DFT results

Q: What does ensemble Monte Carlo (on r2SCAN's valleys corrected by HSE06) give for wurtzite zinc monoselenide (P63mc, No. 186) (bands: hse06, direction: fastest, kelvin: 300, field: 100, length: 50)?
A: The average electron velocity over the first 50 nm at 100 kV/cm is 3.52 10⁷ cm/s and the longitudinal electron mobility (∥ E, Monte Carlo) is 890 cm2/V·s.